DFT results

CuAuAl2S4 (I-4) was studied in GGA-PBEsol, where its enthalpy of formation equals -0.7 eV/atom.
Within WC, tetragonal ordered Ga₀.₂Al₀.₈As (I-4m2) (remark: doubtful: it includes the strain energy of another functional's geometry) is found to have an enthalpy of formation of -0.4 eV/atom.